Crystal & Symmetry & System & Theory & Computed band gap [eV] \\
\hline
Rb$_2$Zn$_3$S$_4$ & Ibam & - & HSE06 & 3.8 \\
KCu$_2$NbSe$_4$ & Ama2 & - & HSE06 & 2.3 \\
Ba3Fe2O6 & I4/mmm & - & HSE06 & 3.0 \\
NaSrMo2O6 & P4/mmm & no spin & r²SCAN+rVV10 & 0.0 \\